Computed values

Formula; Symmetry; Functional; Cohesive energy by AFQMC [eV per atom]; Share of the cohesive energy that comes from correlation [%]
hexagonal SrNaAs; P-62m, no. 189; AFQMC on cohesion (with the RPA's size correction); 2.90; 41